Computed values

[RPBE] C14 Laves phase NbFe2 [P63/mmc]: Nb spin magnetic moment ms = 0.15 μ_B, Fe spin magnetic moment ms = 1.83 μ_B
[revTPSS] NbCo3 [P63mc]: Nb spin magnetic moment ms = 0.26 μ_B, Co spin magnetic moment ms = 1.46 μ_B
[B3LYP] C15 NbCr2 [Fd-3m, cubic]: Nb spin magnetic moment ms = 0.00 μ_B, Cr spin magnetic moment ms = 0.00 μ_B
[LDA] A15 Nb3Al [Pm-3n]: Nb spin magnetic moment ms = 0.00 μ_B